Computed values

* amorphous InGaZnO4 of low density (4.75 g/cm³), Ga atom (neighbours O at 1.83, 1.84, 1.89 and 1.92 Å; nearest metal In at 3.09 Å; 4.25 Å from the defect) at an O vacancy with one H 4.1 Å away (charge 0; as H on metal; the missing O was bonded to 1 In and 2 Ga; the metals nearest to the vacant site are In at 1.7 Å, Ga at 2.3 Å, Zn at 2.3 Å, Zn at 3.8 Å and Ga at 3.8 Å): DFT (r2SCAN) (remark: a learned potential made the glass; this form is never the stable one in HSE06) s-like net spin within the atom's PAW radius 0.003 electrons, p-electron spin moment of the atom within its PAW sphere 0.003 electrons, d-orbital spin population in the atom's PAW sphere 0.001 electrons
* amorphous In-Ga oxide (In:Ga = 1:1), O atom (neighbours Ga at 1.91 Å (which has 4 O), In at 2.05 Å (4 O), In at 2.19 Å (5 O); 3.4 Å from the defect) at an O vacancy with one H 3.4 Å away (charge 0; as H on metal; the missing O was bonded to 3 In and 1 Ga; the metals nearest to the vacant site are In at 1.6 Å, Ga at 2.2 Å, In at 2.3 Å, In at 3.3 Å and Ga at 3.6 Å): LAK on r2SCAN geometries (remark: a learned potential made the glass; this form is never the stable one in HSE06) s-like net spin within the atom's PAW radius 0.005 electrons, p-electron spin moment of the atom within its PAW sphere 0.064 electrons
* a-InGaZnO (In:Ga:Zn = 1:3:6), H atom (neighbours Ga at 1.55 Å (which has 3 O); nearest O at 2.40 and 2.58 Å) at an O vacancy holding one H (charge 0; as H on metal; the missing O was bonded to 2 Ga and 1 Zn; nearest metals Ga at 1.7 Å, Zn at 2.0 Å, Ga at 2.3 Å, Zn at 3.2 Å and Ga at 3.3 Å): LAK on r2SCAN geometries (remark: a learned potential made the glass; this form is never the stable one in HSE06) s-like net spin within the atom's PAW radius 0.001 electrons
* a-InGaZnO (In:Ga:Zn = 10:1:1), In atom (neighbours O at 2.11, 2.15, 2.18, 2.19, 2.20 and 2.30 Å; nearest metal In at 3.16 Å; 5.14 Å from the defect) at an O vacancy holding one H (charge 0; as H on metal; the missing O was bonded to 2 In and 1 Ga; nearest metals In at 2.1 Å, Ga at 2.2 Å, In at 2.4 Å, Zn at 3.8 Å and In at 3.9 Å): DFT (r2SCAN) (remark: a learned potential made the glass; it may ionize in a larger cell; this form is never the stable one in HSE06) s-like net spin within the atom's PAW radius 0.002 electrons, p-electron spin moment of the atom within its PAW sphere 0.000 electrons, d-orbital spin population in the atom's PAW sphere 0.000 electrons
* In-Ga-O in the amorphous phase (In:Ga at. ratio 1:2), In atom (neighbours O at 2.12, 2.13, 2.15, 2.15, 2.31 and 2.33 Å; nearest metal Ga at 3.11 Å; 4.89 Å from the defect) at an O vacancy (charge +1; the missing O was bonded to 1 In and 2 Ga; nearest metals Ga at 1.6 Å, In at 1.8 Å, Ga at 2.6 Å, Ga at 3.3 Å and In at 3.4 Å): LAK on r2SCAN geometries (remark: a learned potential made the glass; this form is never the stable one in HSE06) s-like net spin within the atom's PAW radius 0.001 electrons, p-electron spin moment of the atom within its PAW sphere 0.001 electrons, d-orbital spin population in the atom's PAW sphere 0.001 electrons
* a-InGaZnO (In:Ga:Zn = 1:1:2), In atom (neighbours O at 2.07, 2.15, 2.18, 2.22, 2.23 and 2.33 Å; nearest metal Zn at 2.99 Å; 4.77 Å from the defect) at an O vacancy holding one H (charge 0; as H on metal; the missing O was bonded to 2 In and 2 Zn; nearest metals In at 2.0 Å, Zn at 2.1 Å, In at 2.2 Å, Zn at 2.2 Å and Zn at 3.5 Å): HSE06 on r2SCAN geometries (remark: a learned potential made the glass; this form is never the stable one in HSE06) s-like net spin within the atom's PAW radius 0.002 electrons, p-electron spin moment of the atom within its PAW sphere 0.000 electrons, d-orbital spin population in the atom's PAW sphere 0.000 electrons
* Ga-Zn-O in the amorphous phase (Ga:Zn at. ratio 1:2), Zn atom (neighbours O at 1.97 and 1.97 Å; H at 1.62 Å; nearest metal Ga at 2.74 Å; 1.22 Å from the defect) at an O vacancy holding one H (charge 0; as H on metal; the missing O was bonded to 1 Ga and 2 Zn; nearest metals Zn at 1.2 Å, Ga at 1.7 Å, Zn at 2.5 Å, Zn at 3.3 Å and Ga at 3.4 Å): LAK on r2SCAN geometries (remark: a learned potential made the glass; it may ionize in a larger cell; this form is never the stable one in HSE06) s-like net spin within the atom's PAW radius 0.008 electrons, p-electron spin moment of the atom within its PAW sphere 0.048 electrons, d-orbital spin population in the atom's PAW sphere 0.018 electrons
* amorphous In-Ga-Zn oxide (In:Ga:Zn = 1:4:1), O atom (neighbours Ga at 1.83 Å (which has 4 O), Zn at 1.98 Å (5 O), In at 2.12 Å (5 O); 3.23 Å from the defect) at an O vacancy holding one H (charge 0; as H on metal; the missing O was bonded to 1 In, 1 Ga and 1 Zn; nearest metals In at 1.9 Å, Ga at 1.9 Å, Zn at 2.3 Å, Ga at 3.5 Å and Ga at 3.7 Å): HSE06 on r2SCAN geometries (remark: a learned potential made the glass; it may ionize in a larger cell; this form is never the stable one in HSE06) s-like net spin within the atom's PAW radius 0.008 electrons, p-electron spin moment of the atom within its PAW sphere 0.035 electrons
* Ga-Zn-O in the amorphous phase (Ga:Zn at. ratio 2:1), Zn atom (neighbours O at 1.95, 1.96, 2.03 and 2.46 Å; nearest metal Zn at 3.01 Å; 2.07 Å from the defect) at an O vacancy with one H 3.0 Å away (charge 0; as H on metal; the missing O was bonded to 2 Ga and 2 Zn; the metals nearest to the vacant site are Ga at 1.9 Å, Zn at 2.1 Å, Ga at 2.1 Å, Zn at 3.2 Å and Ga at 3.2 Å): DFT (r2SCAN) (remark: a learned potential made the glass; this form is never the stable one in HSE06) s-like net spin within the atom's PAW radius 0.012 electrons, p-electron spin moment of the atom within its PAW sphere 0.012 electrons, d-orbital spin population in the atom's PAW sphere 0.006 electrons
* a-InGaZnO (In:Ga:Zn = 2:1:1), O atom (neighbours Ga at 1.92 Å (which has 4 O), Zn at 2.13 Å (4 O), Zn at 2.13 Å (4 O), In at 2.28 Å (4 O); 4.52 Å from the defect) at an O vacancy (charge +1; the missing O was bonded to 2 In, 1 Ga and 1 Zn; nearest metals Ga at 2.2 Å, Zn at 2.2 Å, In at 2.4 Å, In at 2.7 Å and In at 3.2 Å): LAK on r2SCAN geometries (remark: a learned potential made the glass; this form is never the stable one in HSE06) s-like net spin within the atom's PAW radius 0.007 electrons, p-electron spin moment of the atom within its PAW sphere 0.047 electrons
* In-Zn-O in the amorphous phase (In:Zn at. ratio 2:1), Zn atom (neighbours O at 1.93, 1.95 and 2.05 Å; H at 1.72 Å; nearest metal Zn at 2.81 Å; 1.72 Å from the defect) at an O vacancy with one H 3.3 Å away (charge 0; as H on metal; the missing O was bonded to 1 In and 2 Zn; the metals nearest to the vacant site are In at 2.0 Å, In at 2.0 Å, In at 2.6 Å, In at 2.7 Å and In at 3.8 Å): LAK on r2SCAN geometries (remark: a learned potential made the glass; it may ionize in a larger cell; this form is never the stable one in HSE06) s-like net spin within the atom's PAW radius 0.005 electrons, p-electron spin moment of the atom within its PAW sphere 0.011 electrons, d-orbital spin population in the atom's PAW sphere 0.005 electrons
* In-Zn-O in the amorphous phase (In:Zn at. ratio 5:1), In atom (neighbours O at 2.13, 2.18, 2.18, 2.18, 2.19 and 2.29 Å; nearest metal In at 3.09 Å; 4.64 Å from the defect) at an O vacancy with one H 2.5 Å away (charge 0; as H on metal; the missing O was bonded to 3 In and 1 Zn; the metals nearest to the vacant site are In at 2.0 Å, In at 2.4 Å, In at 2.5 Å, In at 2.5 Å and Zn at 3.7 Å): LAK on r2SCAN geometries (remark: a learned potential made the glass; it may ionize in a larger cell; this form is never the stable one in HSE06) s-like net spin within the atom's PAW radius 0.002 electrons, p-electron spin moment of the atom within its PAW sphere 0.000 electrons, d-orbital spin population in the atom's PAW sphere 0.001 electrons
* amorphous In-Zn oxide (In:Zn = 1:1), In atom (neighbours O at 2.15, 2.20, 2.20, 2.25, 2.25 and 2.26 Å; nearest metal Zn at 2.99 Å; 5.7 Å from the defect) at an O vacancy holding one H (charge 0; as H on metal; the missing O was bonded to 2 In and 1 Zn; nearest metals Zn at 1.9 Å, In at 2.1 Å, In at 2.9 Å, In at 3.2 Å and In at 3.4 Å): DFT (r2SCAN) (remark: a learned potential made the glass; it may ionize in a larger cell; this form is never the stable one in HSE06) s-like net spin within the atom's PAW radius 0.003 electrons, p-electron spin moment of the atom within its PAW sphere 0.000 electrons, d-orbital spin population in the atom's PAW sphere 0.000 electrons
* In-Zn-O in the amorphous phase (In:Zn at. ratio 1:2), O atom (neighbours Zn at 1.91 Å (which has 4 O), Zn at 2.00 Å (4 O), In at 2.15 Å (5 O), In at 2.27 Å (4 O); 2.49 Å from the defect) at an O vacancy with one H 3.9 Å away (charge 0; as H on metal; the missing O was bonded to 1 In and 3 Zn; the metals nearest to the vacant site are In at 1.9 Å, Zn at 1.9 Å, In at 2.4 Å, In at 2.6 Å and Zn at 3.2 Å): DFT (r2SCAN) (remark: a learned potential made the glass; it may ionize in a larger cell; this form is never the stable one in HSE06) s-like net spin within the atom's PAW radius 0.007 electrons, p-electron spin moment of the atom within its PAW sphere 0.068 electrons
* Ga-Zn-O in the amorphous phase (Ga:Zn at. ratio 1:1), Zn atom (neighbours O at 1.93, 2.02 and 2.02 Å; nearest metal Zn at 2.65 Å; 1.85 Å from the defect) at an O vacancy holding one H (charge 0; as H on metal; the missing O was bonded to 1 Ga and 3 Zn; nearest metals Zn at 1.8 Å, Ga at 1.9 Å, Zn at 1.9 Å, Zn at 2.0 Å and Zn at 3.7 Å): DFT (r2SCAN) (remark: a learned potential made the glass; it may ionize in a larger cell; this form is never the stable one in HSE06) s-like net spin within the atom's PAW radius 0.079 electrons, p-electron spin moment of the atom within its PAW sphere 0.063 electrons, d-orbital spin population in the atom's PAW sphere 0.004 electrons
* a-InGaZnO (In:Ga:Zn = 3:1:2), O atom (neighbours Ga at 1.90 Å (which has 4 O), Zn at 1.94 Å (4 O), Ga at 2.13 Å (5 O), Ga at 2.30 Å (4 O); 2.84 Å from the defect) at an O vacancy with one H 2.7 Å away (charge 0; as H on metal; the missing O was bonded to 1 In, 1 Ga and 2 Zn; the metals nearest to the vacant site are Ga at 1.7 Å, In at 2.0 Å, Zn at 2.8 Å, Zn at 3.0 Å and Zn at 3.0 Å): LAK on r2SCAN geometries (remark: a learned potential made the glass; it may ionize in a larger cell; this form is never the stable one in HSE06) s-like net spin within the atom's PAW radius 0.004 electrons, p-electron spin moment of the atom within its PAW sphere 0.058 electrons
* amorphous In-Ga-Zn oxide (In:Ga:Zn = 3:1:1), H atom (neighbours In at 1.83 Å (which has 5 O), In at 1.97 Å (4 O); nearest O at 2.79 and 2.79 Å) at an O vacancy holding one H (charge 0; as H on metal; the missing O was bonded to 3 In; nearest metals In at 2.0 Å, In at 2.1 Å, In at 2.1 Å, Ga at 3.5 Å and In at 3.8 Å): LAK on r2SCAN geometries (remark: a learned potential made the glass; it may ionize in a larger cell; this form is never the stable one in HSE06) s-like net spin within the atom's PAW radius 0.025 electrons
* amorphous In-Ga-Zn oxide (In:Ga:Zn = 4:2:3), In atom (neighbours O at 2.11, 2.13, 2.14, 2.15 and 2.18 Å; nearest metal Zn at 3.11 Å; 7.48 Å from the defect) at an O vacancy holding one H (charge 0; as H on metal; the missing O was bonded to 2 In and 1 Zn; nearest metals Zn at 1.8 Å, In at 1.8 Å, In at 3.3 Å, Ga at 3.5 Å and In at 3.5 Å): LAK on r2SCAN geometries (remark: a learned potential made the glass; it may ionize in a larger cell; this form is never the stable one in HSE06) s-like net spin within the atom's PAW radius 0.003 electrons, p-electron spin moment of the atom within its PAW sphere 0.002 electrons, d-orbital spin population in the atom's PAW sphere 0.000 electrons
* non-crystalline Ga2O3, O atom (neighbours Ga at 1.84 Å (which has 3 O), Ga at 1.88 Å (5 O), Ga at 1.98 Å (3 O); 2.39 Å from the defect) at an O vacancy with one H 3.4 Å away (charge 0; as H on metal; the missing O was bonded to 3 Ga; the metals nearest to the vacant site are Ga at 2.2 Å, Ga at 2.4 Å, Ga at 2.6 Å, Ga at 3.1 Å and Ga at 3.3 Å): LAK on r2SCAN geometries (remark: a learned potential made the glass; this form is never the stable one in HSE06) s-like net spin within the atom's PAW radius 0.009 electrons, p-electron spin moment of the atom within its PAW sphere 0.052 electrons
* amorphous In-Ga-Zn oxide (In:Ga:Zn = 5:1:3), O atom (neighbours In at 2.09 Å (which has 5 O), In at 2.09 Å (4 O), In at 2.20 Å (6 O), Zn at 2.21 Å (5 O); 2.74 Å from the defect) at an O vacancy with one H 2.3 Å away (charge 0; as H on metal; the missing O was bonded to 3 In and 1 Zn; the metals nearest to the vacant site are In at 1.9 Å, In at 2.0 Å, In at 2.7 Å, Zn at 2.7 Å and In at 3.4 Å): HSE06 on r2SCAN geometries (remark: a learned potential made the glass; the structure isn't a minimum in HSE06; this form is never the stable one in HSE06) s-like net spin within the atom's PAW radius 0.004 electrons, p-electron spin moment of the atom within its PAW sphere 0.048 electrons
* amorphous Ga-Zn oxide (Ga:Zn = 1:5), O atom (neighbours Ga at 1.82 Å (which has 3 O), Zn at 1.92 Å (4 O), Zn at 1.96 Å (4 O); 3.21 Å from the defect) at an O vacancy holding one H (charge 0; as H on metal; the missing O was bonded to 1 Ga and 2 Zn; nearest metals Zn at 1.6 Å, Ga at 1.9 Å, Zn at 1.9 Å, Zn at 3.1 Å and Zn at 3.5 Å): HSE06 on r2SCAN geometries (remark: a learned potential made the glass; it may ionize in a larger cell; this form is never the stable one in HSE06) s-like net spin within the atom's PAW radius 0.006 electrons, p-electron spin moment of the atom within its PAW sphere 0.062 electrons
* a-InGaZnO (In:Ga:Zn = 2:1:3), Zn atom (neighbours O at 1.85, 1.87 and 2.10 Å; nearest metal Zn at 2.64 Å; 2.03 Å from the defect) at an O vacancy with one H 3.5 Å away (charge 0; as H on metal; the missing O was bonded to 1 Ga and 3 Zn; the metals nearest to the vacant site are Zn at 1.6 Å, Zn at 2.0 Å, Zn at 2.0 Å, Zn at 2.2 Å and Zn at 3.2 Å): DFT (r2SCAN) (remark: a learned potential made the glass; this form is never the stable one in HSE06) s-like net spin within the atom's PAW radius 0.009 electrons, p-electron spin moment of the atom within its PAW sphere 0.022 electrons, d-orbital spin population in the atom's PAW sphere 0.019 electrons
* amorphous In-Ga-Zn oxide (In:Ga:Zn = 2:3:1), In atom (neighbours O at 2.05, 2.10, 2.12, 2.13 and 2.21 Å; nearest metal Ga at 3.04 Å; 4.11 Å from the defect) at an O vacancy (charge +1; the missing O was bonded to 1 In and 2 Ga; nearest metals Ga at 1.8 Å, In at 2.0 Å, Ga at 2.2 Å, Zn at 3.0 Å and In at 3.2 Å): DFT (r2SCAN) (remark: a learned potential made the glass; this form is never the stable one in HSE06) s-like net spin within the atom's PAW radius 0.002 electrons, p-electron spin moment of the atom within its PAW sphere 0.002 electrons, d-orbital spin population in the atom's PAW sphere 0.001 electrons
* amorphous In-Ga-Zn oxide (In:Ga:Zn = 1:2:1), Ga atom (neighbours O at 1.84, 1.90 and 1.96 Å; nearest metal Zn at 3.18 Å; 1.79 Å from the defect) with the most spin in its sphere at an O vacancy holding one H (charge 0; as H on metal; the missing O was bonded to 1 In, 1 Ga and 1 Zn; nearest metals Ga at 1.8 Å, Zn at 2.2 Å, In at 2.5 Å, Zn at 3.2 Å and Ga at 3.2 Å): DFT (r2SCAN) (remark: a learned potential made the glass; this form is never the stable one in HSE06) s-like net spin within the atom's PAW radius 0.145 electrons, p-electron spin moment of the atom within its PAW sphere 0.095 electrons, d-orbital spin population in the atom's PAW sphere 0.004 electrons